First-principles data

trigonal SnPb3CGe3 in #156 / PET-OMAD-S (machine-learned potential) / heat of formation 0.63 eV atom⁻¹
tetragonal CuNiBi2In8 in #139 / MACE-MPA-0 (machine-learned potential) / heat of formation 0.01 eV atom⁻¹
trigonal In6PSb5 in #156 / r2SCAN+SOC (remark: doubtful: it includes the strain energy of another functional's geometry) / heat of formation -0.23 eV atom⁻¹
MgTiCuZn in F-43m / DFT-HSE06 / heat of formation -0.06 eV atom⁻¹
tetragonal Ru2Ir3Ag in #123 / DFT-HSE06 / heat of formation 0.13 eV atom⁻¹
tetragonal BaRu2GeP in #107 / SCAN / heat of formation -0.78 eV atom⁻¹
orthorhombic Ga2Al2N3P in #35 / PBEsol+D3(BJ) (remark: doubtful: it includes the strain energy of another functional's geometry) / heat of formation -0.66 eV atom⁻¹
monoclinic Ag2Te2Se in #12 / AM05 / heat of formation 0.03 eV atom⁻¹
orthorhombic ZrNbCN in #51 / DFT (LDA) (remark: doubtful: it includes the strain energy of another functional's geometry) / heat of formation -1.41 eV atom⁻¹
monoclinic CaGe4O9 in #5 / DFT (LDA) (remark: doubtful: it includes the strain energy of another functional's geometry) / heat of formation -2.18 eV atom⁻¹
tetragonal K2MgGeSe4 in #121 / DFT-r2SCAN / heat of formation -1.14 eV atom⁻¹
ScPS in P4/nmm / DFT-PBEsol / heat of formation -1.52 eV atom⁻¹
Pt5NiSi3 in Amm2 / MS-B86bl (remark: doubtful: it includes the strain energy of another functional's geometry) / heat of formation -0.65 eV atom⁻¹
rhombohedral AcRhH6 in #166 / revTPSS / heat of formation -0.43 eV atom⁻¹
orthorhombic NbWRuC3 in #38 / DFT-PBEsol / heat of formation -0.04 eV atom⁻¹
tetragonal Pt4Zn in #87 / DFT-HSE06 / heat of formation -0.32 eV atom⁻¹